- beta-tin nitride: DFT (PBE) E$_f$ 0.33 eV/atom
- Pd$_2$PtAu$_2$Ag (Amm2): PET-OMat-S (machine-learned potential) bulk elastic modulus 151 GPa
- SnSi$_2$C$_3$ (P3m1), neutral V$_\text{Sn}$ defect, 24-atom host supercell: PW91 (remark: doubtful: the moment doesn't fit the electron count, so bands are partly filled on this k-mesh) cell spin magnetic moment 1.123 Bohr magnetons, highest spin moment of any atom 0.228 Bohr magnetons
- GeSi$_3$C (Cm), (010)-oriented surface, 7.1 Å slab: DFT (PBEsol) electron affinity (EA) 4.82 eV
- Ge$_6$Si (C2/m): GFN1-xTB (tight binding) calculated occupied-unoccupied gap 0.081 eV
- Ba$_2$TaSnO$_6$ (P4/mmm), neutral V$_\text{Ba}$ defect (site 2 of 3), 40-atom host supercell: r2SCAN+rVV10+SOC near-Fermi-level density of states (DOS, window half-width ≈ 0.4 eV) 0.110 states/eV per atom
- Co2Ni3Cu2 (R3m), (11-20) surface, 3.7 Å film: PET-OMat-S (machine-learned potential) γ$_{surf}$ 2.23 J m⁻²
- Sn$_2$GeS$_2$Se$_4$ (Cm), sheet, 1-layer slab: PET-MAD-S 1.6+D3(BJ) (machine-learned potential) cleaving energy 0.32 J m⁻²